DFT results

TaRe2Al (Fm-3m), spin-orbit: if heavy / Ziman's formula (on r²SCAN's electron-phonon coupling, with PBEsol's spin-orbit correction) / temperature coefficient of the phonon-limited resistivity at 300 K (r2SCAN, with any spin-orbit correction): 0.362 % per K
Sr7Y2O10 (R-3m, #166) / r²SCAN+rVV10 / compression modulus: 109 GPa